Calculated properties

Mg2AlSi2 in Immm was studied in GAM (remark: doubtful: it relaxed to a cell whose proportions differ from the given one's by over 8%), where its formation energy per atom equals 0.27 eV/atom. Al5Ir4 in #2 was studied in BEEF-vdW, where its formation energy per atom equals -0.65 eV/atom. AlNiPdZr in #187 was studied in r2SCAN, where its formation energy per atom equals -0.74 eV/atom. GaNi5As in #123 was studied in HSE06 (remark: doubtful: it includes the strain energy of another functional's geometry), where its formation energy per atom equals -0.35 eV/atom. Within r2SCAN, UTlF6 in #148 is found to have a formation energy per atom of -3.44 eV/atom. Within HSE06, Ni5V in #216 is found to have a formation energy per atom of 0.17 eV/atom. Within PBEsol, La2Ge2Te7 in #12 is found to have a formation energy per atom of -0.50 eV/atom. Within MACE-MPA-0+D3(BJ) (machine-learned potential), GaBr2I in #12 is found to have a formation energy per atom of -0.96 eV/atom.